First-principles data

MnS (space group P63/mmc), +2.25% shear strain between [1-100] and [0001] | SevenNet-l3i5 (machine-learned potential) | E(ε) − E(0) 0.760 meV per atom | σ_shear 0.642 GPa